First-principles data

At the r²SCAN level, chromic sulfide (R3) shows a total magnetic moment per atom of 0.0 μB/atom.

According to r2SCAN+rVV10, RbCaSb (P-6m2) has a total magnetic moment per atom of 0.0 μB/atom.

According to r²SCAN, U3B2C3 (Cmmm) has a total magnetic moment per atom of 0.0 μB/atom.

According to r²SCAN, TiTaSi (P4/nmm) has a total magnetic moment per atom of 0.0 μB/atom.